## amorphous SiO2 with 4.1 OH per nm², reaction O-H* + Ru(EtCp)2 → O-Ru(EtCp)* + EtCpH (Ru(EtCp)2 = bis(ethylcyclopentadienyl)ruthenium) at a full inhibitor layer of butanoic acid (bound by nPrCOOH + OH* → C4H7O2* + H2O; 3.4 per nm²), 1.45 nm² cell, gas at 10 Pa
transition-state theory on ωB97M-V//r2SCAN+rVV10 results
remark: not checked against measurements; a higher saddle may lie on the way; one patch of a glass that a learned potential made; the slab has a lower form; with estimated vibrations
log₁₀ of the net reaction rate per surface site (s⁻¹) at 150 °C, side reactions ignored: -42.3
log₁₀ of the net reaction rate per surface site (s⁻¹) at 250 °C, side reactions ignored: -34.9
log₁₀ of the net reaction rate per surface site (s⁻¹) at 350 °C, side reactions ignored: -29.8

## bare Ru(0001) surface, reaction AlMe3 → AlMe2* + Me* (AlMe3 = trimethylaluminium) at a full inhibitor layer of acetic acid (bound by AcOH → C2H3O2* + ½ H2; 7.6 per nm²), surface cell area 1.57 nm², p = 10 Pa
transition-state theory on optB88-vdW//r2SCAN+rVV10 results
remark: not checked against measurements; from a constrained structure, not a true saddle; the final products' energy is unknown; the inhibitors move aside, over an unknown barrier; with estimated vibrations
log₁₀ of the net reaction rate per surface site (s⁻¹) at 150 °C, side reactions ignored: -33.6
log₁₀ of the net reaction rate per surface site (s⁻¹) at 250 °C, side reactions ignored: -27.4
log₁₀ of the net reaction rate per surface site (s⁻¹) at 350 °C, side reactions ignored: -23.2

## NH₂/NH-terminated amorphous Si₃N₄ (4.3 NH₂/nm², 4.3 NH/nm²), reaction N-H* + Ru(tmm)(CO)3 → N-Ru(CO)3(tmm·H)* (Ru(tmm)(CO)3 = tricarbonyl(trimethylenemethane)ruthenium) at a full inhibitor layer of acetic acid (bound by AcOH + NH2* → C2H3O2* + NH3; 4.3 per nm²), less one molecule per cell,, surface cell area 1.16 nm², p = 10 Pa
transition-state theory on r2SCAN+rVV10 results
remark: not checked against measurements; from a constrained structure, not a true saddle; its edge-sharing tetrahedra may be unusually reactive; one patch of a glass that a learned potential made; the product can fall back, so it assumes a further step that takes 1 s; the slab has a lower form; the true top may be higher; with estimated vibrations
log₁₀ of the net reaction rate per surface site (s⁻¹) at 150 °C, side reactions ignored: -18.9
log₁₀ of the net reaction rate per surface site (s⁻¹) at 250 °C, side reactions ignored: -17.9
log₁₀ of the net reaction rate per surface site (s⁻¹) at 350 °C, side reactions ignored: -17.2

## non-crystalline Al₂O₃ with 7.2 surface OH groups per square nanometer, reaction C6H6N* + H2 → aniline + H* at a full inhibitor layer of aniline (bound by aniline + OH* → C6H6N* + H2O; 4.5 per nm²), surface cell area 1.11 nm², p = 10 Pa
transition-state theory on optB88-vdW//r2SCAN+rVV10 results
remark: r2SCAN+rVV10 missed its lab check on layers' densities and losses; one patch of a glass that a learned potential made; the loss may only thin the layer; the slab has a lower form
log₁₀ of the net reaction rate per surface site (s⁻¹) at 150 °C, side reactions ignored: -17.9
log₁₀ of the net reaction rate per surface site (s⁻¹) at 250 °C, side reactions ignored: -13.9
log₁₀ of the net reaction rate per surface site (s⁻¹) at 350 °C, side reactions ignored: -11.2
log₁₀ of the net reaction rate per surface site (s⁻¹) at 450 °C, side reactions ignored: -9.3

## non-crystalline HfO₂ with 6.7 surface OH groups per square nanometer, reaction O-H* + HfCp(NMe2)3 → O-Hf(C5H5)(NMe2)2* + HNMe2 (HfCp(NMe2)3 = (cyclopentadienyl)tris(dimethylamido)hafnium) at a full inhibitor layer of butanethiol (bound by BuSH + OH* → C4H9S* + H2O; 3.3 per nm²), surface cell area 1.19 nm², p = 10 Pa
transition-state theory on ωB97M-V//r2SCAN+rVV10 results
remark: not checked against measurements; one patch of a glass that a learned potential made; with estimated vibrations
log₁₀ of the net reaction rate per surface site (s⁻¹) at 150 °C, side reactions ignored: -12.5
log₁₀ of the net reaction rate per surface site (s⁻¹) at 250 °C, side reactions ignored: -10.8
log₁₀ of the net reaction rate per surface site (s⁻¹) at 350 °C, side reactions ignored: -9.6

## bare Mo(110) surface, reaction MoO2Cl2 → MoO2Cl* + Cl* at a full inhibitor layer of chlorotrimethylsilane (bound by SiMe3Cl → SiC3H9* + Cl*; 2.0 per nm²), less one molecule per cell,, surface cell area 1.54 nm², p = 10 Pa
transition-state theory on rev-vdW-DF2//r2SCAN+rVV10 results
remark: not checked against measurements; an upper limit; with estimated vibrations
log₁₀ of the net reaction rate per surface site (s⁻¹) at 250 °C, side reactions ignored: 4.2
log₁₀ of the net reaction rate per surface site (s⁻¹) at 400 °C, side reactions ignored: 4.2
log₁₀ of the net reaction rate per surface site (s⁻¹) at 550 °C, side reactions ignored: 4.1

## bare W(110) surface, reaction [C4H9O3P]H* + HfCp2Me2 → [C4H9O3P]Hf(C5H5)2Me* + CH4 (HfCp2Me2 = bis(cyclopentadienyl)dimethylhafnium) at a full inhibitor layer of butylphosphonic acid (bound by BuPO3H2 → PC4H10O3* + ½ H2; 5.4 per nm²), less one molecule per cell,, surface cell area 1.48 nm², p = 10 Pa
transition-state theory on rev-vdW-DF2//r2SCAN+rVV10 results
remark: not checked against measurements; its electronic state is in doubt; the reference layer relaxed to a lower form; with estimated vibrations
log₁₀ of the net reaction rate per surface site (s⁻¹) at 150 °C, side reactions ignored: -22.1
log₁₀ of the net reaction rate per surface site (s⁻¹) at 250 °C, side reactions ignored: -18.6
log₁₀ of the net reaction rate per surface site (s⁻¹) at 350 °C, side reactions ignored: -16.3

## TiN (100), bare, reaction [C6H5N]H* + Hf(NMe2)4 → [C6H5N]Hf(NMe2)3* + HNMe2 (Hf(NMe2)4 = tetrakis(dimethylamido)hafnium) at a full inhibitor layer of aniline (bound by aniline → C6H6N* + ½ H2; 4.5 per nm²), less one molecule per cell,, surface cell area 1.78 nm², p = 10 Pa
transition-state theory on r2SCAN+rVV10 results
remark: not checked against measurements; from a constrained structure, not a true saddle; with estimated vibrations
log₁₀ of the net reaction rate per surface site (s⁻¹) at 150 °C, side reactions ignored: -16.5
log₁₀ of the net reaction rate per surface site (s⁻¹) at 250 °C, side reactions ignored: -14.1
log₁₀ of the net reaction rate per surface site (s⁻¹) at 350 °C, side reactions ignored: -12.9